{"compound": "amorphous Si3N4 with 4.3 F and 4.3 NH per nm²", "method": "r²SCAN on r²SCAN+rVV10 geometries", "remark": "one small patch, and a learned potential made the glass; the surface is metastable, as it has a lower form", "out-of-plane ε∞ in the middle of a thin slab": 4.0}
{"compound": "amorphous InGaZnO4 of low density (5.53 g/cm³)", "system": "O atom (bonded to 1 Ga and 2 Zn; 3.28 Å from the defect) at an O vacancy (charge +2; the missing O was bonded to 1 Ga and 2 Zn; nearest metals Zn at 2.2 Å, Ga at 2.3 Å, Zn at 2.5 Å, Zn at 3.1 Å and Ga at 3.7 Å)", "method": "DFT (r2SCAN)", "remark": "not checked against measurements; a learned potential made the glass; without the cell's charged background, about 0.2 eV higher per unit of positive charge; with the core hole its sign may differ", "O 1s binding energy shift without final-state effects, relative to the O average in the defect-free film [eV]": -0.37, "initial-state contribution to the O 1s binding energy shift, referenced to the same atom with no defect present [eV]": 0.09}
{"compound": "gas-phase dissociative ionization e⁻ + GaMe2(NHMe) → GaMe2⁺ + NHMe + 2 e⁻", "method": "r²SCAN-D4//ωB97X-D3(BJ)", "remark": "not checked against measurements", "thermochemical threshold at 0 K [eV]": 9.45}
{"compound": "bare NiAl(110) surface", "system": "surface Ni atom (bonded to H, 6 Al and 4 Ni, and to 2 B of the adsorbate; level with the adsorbate-free surface's top heavy atom) beside reacted B2H6 (split into B2H5 (on Al and Ni) and H (on Ni)), adsorbate coverage of 1.08 per nm²", "method": "r²SCAN+rVV10", "remark": "other products may be lower", "max. Ni-B bond length (substrate-adsorbate) [Å]": 2.11}
{"compound": "F on O's site in amorphous Ga-Zn oxide (Ga:Zn = 5:1)", "system": "at an O site originally bonded to Ga at 1.82 Å, Ga at 1.84 Å, Ga at 1.95 Å", "method": "HSE06 (relaxed in HSE06)", "remark": "a learned potential made the glass; not checked against measurements; one site in one model; may include the glass's own relaxation; the ion has left its site, so it's more like an interstitial near a neutral vacancy", "(+/−) defect level below the bottom of the conduction band [eV]": 0.15}
{"compound": "gas-phase dissociative electron attachment e⁻ + MoCp(OMe) → Mo(OMe) + Cp⁻", "method": "PBE0-D3(BJ)//ωB97X-D3(BJ)", "remark": "not checked against measurements", "thermochemical threshold at 0 K [eV]": 2.33}
{"compound": "bare Ru(0001)", "system": "reaction C5H5* + H* → CpH (ligand's removal by adsorbed hydrogen; following CpH → C5H5* + H*), 1.01 nm² cell", "method": "r²SCAN+rVV10", "zero-point correction to the activation barrier [eV]": -0.02, "ΔE_ZPE of the reaction, with the products at infinite separation [eV]": 0.11}
{"compound": "SiF₂ on the (321) surface of molybdenum", "method": "rev-vdW-DF2", "remark": "this method missed its lab check", "E_ads (negative if bound) [eV]": -2.97, "formation energy w.r.t. HF(g) + SiH₄(g) + H₂(g) [eV]": -4.06}
{"compound": "gas-phase ion-pair formation e⁻ + SiMe2(SH) → SiMe2⁺ + SH⁻ + e⁻", "method": "r²SCAN-D4//ωB97X-D3(BJ)", "remark": "not checked against measurements", "thermochemical threshold at 0 K [eV]": 8.41}
{"compound": "SiClF₃ on the Si-terminated (101̄2) surface of NbSi₂", "method": "detailed balance with unit sticking on rev-vdW-DF2", "remark": "this method missed its lab check on binding energies", "log10 of the thermal desorption rate constant k_des in s⁻¹ at 200 °C": 13.3, "log10 of the thermal desorption rate constant k_des in s⁻¹ at 300 °C": 13.6, "log10 of the thermal desorption rate constant k_des in s⁻¹ at 400 °C": 13.8}
{"compound": "zinc-blende SiGe", "space_group": "F4̄3m", "system": "H interstitial, an ordered alloy, charge -1, C3v symmetry, local vibrational mode: the 2nd highest of 3, a bend or wag of H across its bond to Si, 2-fold degenerate", "method": "DFT (r2SCAN)", "fraction of the mode's kinetic energy localized on the defect's H atom": 0.98}
{"compound": "cyclo[CH(CH2CH3)CH2CH2CH2CH2] adsorbed on Al/Co-terminated CoAl(110)", "method": "optB88-vdW//rev-vdW-DF2", "remark": "the same calculation in rev-vdW-DF2 missed its lab check", "E_ads (negative if bound) [eV]": -0.81, "ΔE_form (ref. CH₄(g) and H₂(g)) [eV]": 3.85}